{"compound": "ZrBi2Ag2O4Se2", "space_group": "I4/mmm, no. 139", "system": "(001) in-plane biaxial strain of +0.75%", "method": "r2SCAN", "electron effective mass [m₀]": 0.24}
{"compound": "Sc10FeRu", "space_group": "P-1", "method": "r2SCAN", "mean density of states in a window of roughly ±0.4 eV centred on E_F [states/eV per atom]": 1.038}
{"compound": "magnesium zinc tin arsenide MgZnSn2As4", "space_group": "Aem2, no. 39", "method": "mBJ", "harmonic average of the effective mass of holes over crystal directions [m₀]": 0.568}
{"compound": "Cr3Ni intermetallic", "space_group": "Cmmm, no. 65", "method": "HSE06", "mean density of states in a window of roughly ±0.2 eV centred on E_F [states/eV per atom]": 0.599, "average v_F [10⁵ m/s]": 4.627}
{"compound": "Ba3GaO", "space_group": "Pm-3m", "method": "PBEsol", "mean density of states in a window of roughly ±0.2 eV centred on E_F [states/eV per atom]": 0.940, "G_Hill [GPa]": 17.75, "aggregate Young's modulus Y (VRH) [GPa]": 45.90, "elastic constant C11 [GPa]": 62.33, "elastic constant C12 [GPa]": 24.37, "elastic constant C44 [GPa]": 16.97}
{"compound": "CsVF6 (cesium hexafluorovanadate(V))", "space_group": "F-43m, no. 216", "method": "optPBE-vdW", "calculated lowest direct band-gap energy E_dir [eV]": 3.205}
{"compound": "CsMnBr3 (cesium manganese tribromide)", "space_group": "P6_3/mmc, no. 194", "system": "(0001) in-plane biaxial strain of -2%", "method": "PBEsol", "remark": "not the ground state", "out-of-plane strain normal to (0001) [%]": 0.638}
{"compound": "InF3 (indium(III) fluoride)", "space_group": "R-3c, no. 167", "system": "(0001) in-plane biaxial strain of -0.75%", "method": "PBEsol", "static dielectric constant": 6.5}